Simulation summary

Calculations on an H atom (no metal; nearest O at 2.28 and 2.31 Å) with the most spin in its sphere at interstitial H (charge 0; as unbonded H; nearest metals Ga at 2.4 Å, Ga at 2.4 Å, Ga at 2.5 Å, Ga at 2.7 Å and Ga at 3.0 Å) in amorphous Ga2O3 with HSE06 on r²SCAN geometries (remark: a learned potential made the glass; this form is never the stable one in HSE06) yield a s-like net spin within the atom's PAW radius of 0.348 electrons.

With r²SCAN, we obtain for an In atom (neighbours O at 2.02, 2.03, 2.15, 2.32 and 2.42 Å; nearest metal In at 3.12 Å; 2.77 Å from the defect) at an O vacancy (charge +1; the missing O was bonded to 3 In and 1 Ga; nearest metals In at 2.1 Å, In at 2.3 Å, Ga at 2.7 Å, In at 2.8 Å and In at 3.6 Å) in a-InGaZnO4 cooled at a rate of 270 × 10¹² K/s (remark: a learned potential made the glass; it may ionize in a larger cell; this form is never the stable one in HSE06) a s-like net spin within the atom's PAW radius of 0.007 electrons, a l = 1 projected spin population in the atom's PAW augmentation sphere of -0.001 electrons and an on-site d spin population (PAW sphere) of 0.000 electrons.

With HSE06 on r²SCAN geometries, we obtain for a Ga atom (neighbours O at 1.79, 1.84 and 1.85 Å; nearest metal Zn at 2.94 Å; 1.78 Å from the defect) with the most spin in its sphere at an O vacancy (charge +1; the missing O was bonded to 1 Ga and 2 Zn; nearest metals Ga at 1.8 Å, Zn at 1.9 Å, Zn at 2.0 Å, Zn at 3.2 Å and Ga at 3.2 Å) in amorphous Ga-Zn oxide (Ga:Zn = 1:5) (remark: a learned potential made the glass; this form is never the stable one in HSE06) a s-like net spin within the atom's PAW radius of 0.031 electrons, a l = 1 projected spin population in the atom's PAW augmentation sphere of 0.058 electrons and an on-site d spin population (PAW sphere) of 0.016 electrons.

Calculations on an In atom (neighbours O at 2.05, 2.08, 2.12 and 2.33 Å; nearest metal In at 3.26 Å; 2.1 Å from the defect) with the most spin in its sphere at an O vacancy holding one H (charge 0; as H on metal; the missing O was bonded to 3 In; nearest metals In at 1.6 Å, In at 2.1 Å, In at 2.4 Å, In at 3.1 Å and In at 3.8 Å) in amorphous In2O3 with LAK on r²SCAN geometries (remark: a learned potential made the glass; this form is never the stable one in HSE06) yield a s-like net spin within the atom's PAW radius of 0.056 electrons, a l = 1 projected spin population in the atom's PAW augmentation sphere of 0.064 electrons and an on-site d spin population (PAW sphere) of 0.007 electrons.

With r²SCAN, we obtain for an H atom (neighbours Ga at 1.59 Å (which has 3 O), In at 1.97 Å (5 O); nearest O at 2.64 and 2.69 Å) at an O vacancy holding one H (charge 0; as H on metal; the missing O was bonded to 1 In and 2 Ga; nearest metals Ga at 1.9 Å, In at 2.1 Å, Ga at 2.6 Å, Zn at 2.7 Å and In at 3.3 Å) in amorphous mixed oxide of indium, gallium and zinc in the atomic proportions 1:2:1 (remark: a learned potential made the glass; this form is never the stable one in HSE06) a s-like net spin within the atom's PAW radius of 0.002 electrons.

With LAK on r²SCAN geometries, we obtain for a Zn atom (neighbours O at 1.95, 1.98 and 2.04 Å; nearest metal Zn at 2.81 Å; 1.84 Å from the defect) with the most spin in its sphere at an O vacancy (charge +1; the missing O was bonded to 2 In and 2 Zn; nearest metals Zn at 1.8 Å, In at 2.1 Å, Zn at 2.2 Å, In at 2.9 Å and Zn at 3.0 Å) in amorphous In-Zn oxide (In:Zn = 1:3) (remark: a learned potential made the glass; it may ionize in a larger cell; this form is never the stable one in HSE06) a s-like net spin within the atom's PAW radius of 0.070 electrons, a l = 1 projected spin population in the atom's PAW augmentation sphere of 0.055 electrons and an on-site d spin population (PAW sphere) of -0.005 electrons.

With HSE06 on r²SCAN geometries, we obtain for a Ga atom (neighbours O at 1.80, 1.82, 1.88 and 1.89 Å; nearest metal Ga at 2.98 Å; 4.26 Å from the defect) at an O vacancy (charge +1; the missing O was bonded to 3 Ga; nearest metals Ga at 1.6 Å, Ga at 1.9 Å, Ga at 2.2 Å, Zn at 3.4 Å and Ga at 3.5 Å) in a-GaZnO (Ga:Zn = 2:1) (remark: a learned potential made the glass; this form is never the stable one in HSE06) a s-like net spin within the atom's PAW radius of 0.001 electrons, a l = 1 projected spin population in the atom's PAW augmentation sphere of 0.001 electrons and an on-site d spin population (PAW sphere) of 0.001 electrons.

Calculations on a Ga atom (neighbours O at 1.83, 1.85 and 1.92 Å; nearest metal Zn at 2.64 Å; 2.44 Å from the defect) with the most spin in its sphere at an O vacancy holding one H (charge 0; as H on metal; the missing O was bonded to 2 Ga and 2 Zn; nearest metals Zn at 1.9 Å, Zn at 2.0 Å, Ga at 2.4 Å, Ga at 2.4 Å and Zn at 3.1 Å) in amorphous Ga-Zn oxide (Ga:Zn = 1:1) with HSE06 on r²SCAN geometries (remark: a learned potential made the glass; this form is never the stable one in HSE06) yield a s-like net spin within the atom's PAW radius of 0.103 electrons, a l = 1 projected spin population in the atom's PAW augmentation sphere of 0.101 electrons and an on-site d spin population (PAW sphere) of 0.012 electrons.